Simulation summary

r2SCAN with HSE06 band edges run on AlZn2CuSe4 [I-42m], point defect H_i finished: transition level above valence band (+1/-1) = 1.27 eV, transition level below conduction band (+1/-1) = 0.97 eV